DFT results

crystal & theory & shortest bond from adsorbate B to surface Mo [Å] & shortest bond from adsorbate H to surface Mo [Å] & shortest bond from adsorbate O to surface Mo [Å] & shortest bond from adsorbate C to surface Mo [Å] & longest B-H bond length within the adsorbate [Å] & B-O bond length within the adsorbate [Å] \\
\hline
adsorbed BH2OC(CH3)(CHC(CH3)(O)) on Mo(321) & rev-vdW-DF2 & 2.35 & 1.89 & 1.96 & 2.22 & 1.40 & 1.47 \\